Bi$_2$Ge$_2$O$_7$ (C2/m); r²SCAN; theoretical density 6.91 g/cm^3; formation energy ΔE$_{cp}$ relative to the most competing phases 48 meV per atom; cohesive energy E$_c$ 4.51 eV atom⁻¹
TiAg$_2$O$_3$ (C2/c); r²SCAN; theoretical density 6.48 g/cm^3; formation energy ΔE$_{cp}$ relative to the most competing phases 9 meV per atom; cohesive energy E$_c$ 4.88 eV atom⁻¹
In$_2$CaSe$_4$ (Cccm); r2SCAN+rVV10; theoretical density 5.08 g/cm^3; formation energy ΔE$_{cp}$ relative to the most competing phases 24 meV per atom; cohesive energy E$_c$ 3.74 eV atom⁻¹
Al$_2$MgSe$_4$ (R$\bar{3}$m); r²SCAN; theoretical density 3.79 g/cm^3; formation energy ΔE$_{cp}$ relative to the most competing phases 29 meV per atom; cohesive energy E$_c$ 3.85 eV atom⁻¹